Computed values

Crystal & Symmetry & Case & Theory & Result \\
\hline
orthorhombic Ca1 Co1 O1 S1 & Cmc2₁ & - & DFT (r2SCAN) & cell length a 3.740 angstrom; unit cell dimension b 6.492 angstrom; cell parameter along the c axis 10.95 angstrom; density ρ 3.673 g/cm3; mean nearest-neighbour (NN) spacing 2.072 angstrom \\
trigonal C2 P2 Ti1 V3 & P3m1 & - & DFT (r2SCAN) & cell length a 3.092 angstrom; cell parameter along the c axis 10.98 angstrom; density ρ 5.234 g/cm3; mean nearest-neighbour (NN) spacing 2.166 angstrom \\
tetragonal Ir1 Pt1 Sn4 & P4/mmm & -0.8% (001) biaxial strain & DFT (r2SCAN) & cell length a 4.501 angstrom; cell parameter along the c axis 6.476 angstrom; density ρ 10.91 g/cm3; mean nearest-neighbour (NN) spacing 2.761 angstrom; distance from iridium to the closest atom in its first coordination shell 2.756 angstrom; maximum first-shell bond length around iridium 2.756 angstrom \\
orthorhombic Au1 Ta1 & Pmmn & - & DFT (r2SCAN) & cell length a 3.138 angstrom; unit cell dimension b 3.701 angstrom; cell parameter along the c axis 6.033 angstrom; density ρ 17.91 g/cm3; mean nearest-neighbour (NN) spacing 2.835 angstrom \\
Mg3Zn3Se5Te & P3m1 & - & DFT (r2SCAN) & cell length a 4.162 angstrom; cell parameter along the c axis 20.40 angstrom; density ρ 4.295 g/cm3; mean nearest-neighbour (NN) spacing 2.516 angstrom \\
rhombohedral H6 Ni1 Sr1 & R3̄m & - & DFT (r2SCAN) & cell length a 4.694 angstrom; cell parameter along the c axis 11.78 angstrom; density ρ 3.376 g/cm3; mean nearest-neighbour (NN) spacing 1.624 angstrom \\
Mg3ZnSe4 & R-3m & - & DFT (PBEsol) & cell length a 3.823 angstrom; cell parameter along the c axis 37.45 angstrom; density ρ 4.772 g/cm3; mean nearest-neighbour (NN) spacing 2.692 angstrom \\
trigonal Br2 Cl1 K3 & P3̄m1 & pressurized to 2 GPa & DFT (r2SCAN) & cell length a 4.456 angstrom; cell parameter along the c axis 10.92 angstrom; density ρ 2.764 g/cm3; mean nearest-neighbour (NN) spacing 3.134 angstrom; distance from chlorine to the closest atom in its first coordination shell 3.081 angstrom; maximum first-shell bond length around chlorine 3.081 angstrom \\